| formula | symmetry | case | method | remark | result |
|---|---|---|---|---|---|
| bare molybdenum(110) | - | Mo(CO)6 adsorbed on a full inhibitor layer of hexanethiol (bound by HexSH → C6H13* + S* + ½ H2; 2.6 per nm²), at a gas pressure of 10 Pa, in a 1.54 nm² simulation cell | transition-state theory on r2SCAN+rVV10 | not checked against measurements; with estimated vibrations | log10(equilibrium coverage) of the molecularly adsorbed species at 250 °C, as a fraction of sites and with reactions neglected -7.4 |
| O vacancy with Mg in place of Hf beside it near the interface of amorphous HfO2 on amorphous In2O3 | - | 0.0 Å into the a-HfO₂ from interface 1 | HSE06 | one site in one model | total spin moment in charge state +1 1 μB; largest Hirshfeld atomic magnetic moment, on O, in charge state +1 0.64 μB |
| nitrogen substituting for oxygen in amorphous InGaZnO₄ | - | O site with O–In bonds of 2.05, 2.06 and 2.12 Å before defect formation, εF at the CBM, μ = ½E(N₂) and ½E(O₂) | HSE06 | a learned potential made the glass; not checked against measurements, and a related check on crystals missed; one site in one model; includes a lasting rearrangement of the glass | formation energy in charge state +1 5.80 eV |
| amorphous In-Ga-Zn-O (In:Ga:Zn = 1:1:2) | - | Ga atom (bonded to 4 O at 1.83 to 1.88 Å), no defects, quench #6 | LAK on r2SCAN geometries | such values missed their lab check; a learned potential made the glass | ⁷¹Ga quadrupole coupling constant (C_Q) -10.9 MHz |
| amorphous Si₃N₄ with 4.3×10¹⁴ cm⁻² NH₂ and 4.3×10¹⁴ cm⁻² NH | - | reaction N-H* + Ru(EtCp)2 → N-Ru(EtCp)* + EtCpH (Ru(EtCp)2 = bis(ethylcyclopentadienyl)ruthenium) at a full inhibitor layer of methanesulfonic acid (bound by MeSO3H + NH2* → CH3SO3* + NH3; 3.4 per nm²), at a gas pressure of 10 Pa, in a 1.16 nm² simulation cell | transition-state theory on HSE06-D3(BJ)//r2SCAN+rVV10 | not checked against measurements; a higher saddle may lie on the way; its edge-sharing tetrahedra may be unusually reactive; one patch of a glass that a learned potential made; the slab has a lower form; with estimated vibrations | common logarithm of the net per-site reaction rate in s⁻¹ at 150 °C, competition from other reactions ignored -45.2; common logarithm of the net per-site reaction rate in s⁻¹ at 250 °C, competition from other reactions ignored -36.9; common logarithm of the net per-site reaction rate in s⁻¹ at 350 °C, competition from other reactions ignored -31.2 |
| dimerized 2×1 (100) surface of Si₀.₅Ge₀.₅ with one hydrogen atom chemisorbed on each dimer atom | - | band of the Hf-Si stretch of Si bonded to three Ge and Hf (mixed with the motion of the slab's own bonds; Hf-Cl stretch of Cl bonded to Hf; one mode per cell) at the reacting site after the step Si-H* + HfCl4 → Si-HfCl3* + HCl, lateral cell size 1.2 nm² | PBEsol | not checked against measurements; one random arrangement of the alloy; the product may have lower forms; less sure, as it couples to atoms that were held | out-of-plane IR intensity per cell 14 km/mol |
| gaseous ZnEt(NEtMe)⁻ | - | doublet, anion of: ethyl(ethylmethylamido)zinc | ωB97X-D3(BJ) | the ion is at best metastable | distance from central Zn to ligand C 2.032 angstrom; interatomic distance d(Zn-N) 1.923 angstrom; C-Zn-N bond angle 133 ° |
| Si | Fd-3m | in biaxial tension in (100), equal strains in the plane, free along its normal | r²SCAN | - | tension-positive in-plane direct stress along [010] at the highest stress reached 17.0 GPa; in-plane normal stress component orthogonal to [010] at the stress maximum (positive if tensile) 17.0 GPa; shortest interatomic distance d(Si–Si) at the highest stress for pairs that were neighbours before straining 2.52 angstrom; largest separation of initially neighboring silicon atoms at the highest stress reached 2.52 angstrom |
| orthorhombic Hf0.5Zr0.5O2 between TiN(111) electrodes with 5.6 more O per nm² | - | Hf atom (bonded to 5 O at 2.09 to 2.20 Å and 1 B at 2.36 Å; bonded to the added B; 2.7 Å into the orthorhombic Hf0.5Zr0.5O2 from the electrode's outer plane that the polarization points towards) at interstitial B (1.6 Å into the orthorhombic Hf0.5Zr0.5O2 from the electrode's outer plane that the polarization points towards) in a stack | PBEsol ΔSCF on r2SCAN geometries | atoms' shifts narrowly missed their lab check; one small model of the interface; the oxide has a head-to-head domain wall; includes a wider rearrangement of the stack; atoms move off their sites; without the defect, a final state screened by an electron from the metal, up to 1 eV under the poorly screened one; a final state screened by an electron from the metal, up to 1 eV under the poorly screened one; the frozen core made Hf's shifts 21% too large in test molecules | ΔBE (Hf 4f, same atom, with defect minus without) -0.94 eV; Hf 4f chemical shift due to initial-state effects, relative to the same atom in the defect-free system -0.60 eV; final-state relaxation contribution to the Hf 4f BE shift vs. the same atom with no defect -0.34 eV |
| amorphous In-Ga-Zn-O (In:Ga:Zn = 1:1:4) | - | Zn atom (neighbours O at 2.02, 2.02, 2.02 and 2.02 Å; nearest metal Zn at 2.83 Å; 4.18 Å from the defect) at interstitial H (charge 0; as H on metal; nearest metals Zn at 1.8 Å, Zn at 1.9 Å, Zn at 2.9 Å, Zn at 2.9 Å and Ga at 3.2 Å) | LAK on r2SCAN geometries | a learned potential made the glass; the isotropic part lacks core polarization; this form is never the stable one in HSE06 | isotropic part of the ⁶⁷Zn hyperfine interaction -5.0 MHz; ⁶⁷Zn hyperfine principal value (smallest in magnitude) -4.6 MHz; intermediate-magnitude principal value of the ⁶⁷Zn hyperfine tensor -4.8 MHz; principal value of A(⁶⁷Zn) with the largest magnitude -5.7 MHz |
| β-Ga2O3 | C2/m | vacancy of Ga, on the Ga site with 4 O neighbours at a mean 1.84 Å, net spin 1 μB at charge -2 and 0 μB at charge -3, in a metastable form at charge -3 | r²SCAN | one charge is never the lowest (negative U); the host also self-traps holes; such values missed their lab check | photoluminescence linewidth at 0 K for recombination of a valence-band hole with the defect in charge state -3 0.41 eV |
| gaseous WOBr4⁺ | - | doublet, rearranged, cation of: tetrabromooxotungsten | ωB97X-D3(BJ) | - | W Hirshfeld charge 0.62 e; O Hirshfeld charge -0.17 e; lowest net atomic charge on Br from Hirshfeld population analysis 0.11 e; max. Hirshfeld charge on one Br atom 0.17 e; Hirshfeld ρs(W) 0.01; Hirshfeld ρs(O) 0.00 |